First-principles data

When a Hf atom (bonded to 7 O at 2.03 to 2.57 Å; bonded to the added O; 2.9 Å into the monoclinic HfO2(010) from the electrode's outer plane) at interstitial O (1.9 Å into the monoclinic HfO2(010) from the electrode's outer plane) in a stack of m-HfO2(010) clad between Pt(111) electrode layers is calculated with LAK ΔSCF on r2SCAN geometries (remark: atoms' shifts narrowly missed their lab check; one small model of the interface; the oxide's binding energies are probably too high), the ΔE_B(Hf 4f) relative to HfF4 vapor (solid referred to the Fermi level, vapor to the vacuum level) is -9.23 eV.

We ran LAK ΔSCF on r2SCAN geometries on a Hf atom (bonded to 1 H at 1.99 Å, 5 O at 2.07 to 2.31 Å and 1 N at 2.34 Å; bonded to the added H; 2.4 Å into the amorphous HfO2 from the electrode's outer plane) at interstitial H (1.6 Å into the amorphous HfO2 from the electrode's outer plane) in a stack of amorphous HfO2 between TiN(001) electrodes (remark: atoms' shifts narrowly missed their lab check; one small model of the interface; the stack has a lower, rebuilt form; includes a wider rearrangement of the stack; atoms move off their sites; a final state screened by an electron from the metal, up to 1 eV under the poorly screened one; the oxide's binding energies are probably too high) and found that its ΔE_B(Hf 4f) relative to HfF4 vapor (solid referred to the Fermi level, vapor to the vacuum level) is -8.21 eV.

When the mean line of the regular Hf atoms inside the amorphous HfO2 in a stack of HfO2 on Si(001) with a nitrided SiO2 interfacial layer is calculated with r2SCAN ΔSCF on HSE06 geometries (remark: one small model of the interface), the difference of the Hf 4f binding energy from that of gaseous HfF4 (the solid's counted from the valence band maximum of Si, and the gas's from the vacuum level) is -8.25 eV.

We ran r2SCAN ΔSCF on a Hf atom (bonded to 1 N at 2.01 Å and 6 O at 2.10 to 2.38 Å; bonded to the added N; 2.9 Å into the orthorhombic Hf0.5Zr0.5O2 from the electrode's outer plane that the polarization points towards) at N on O's site (4.0 Å into the orthorhombic Hf0.5Zr0.5O2 from the electrode's outer plane that the polarization points towards) in a stack of orthorhombic Hf0.5Zr0.5O2 slab between the (111) surfaces of two TiN electrodes, with a further 5.6 O atoms per square nanometre (remark: atoms' shifts narrowly missed their lab check; one small model of the interface; the oxide has a head-to-head domain wall; a final state screened by an electron from the metal, up to 1 eV under the poorly screened one; the oxide's binding energies are probably too high) and found that its ΔE_B(Hf 4f) relative to HfF4 vapor (solid referred to the Fermi level, vapor to the vacuum level) is -8.24 eV.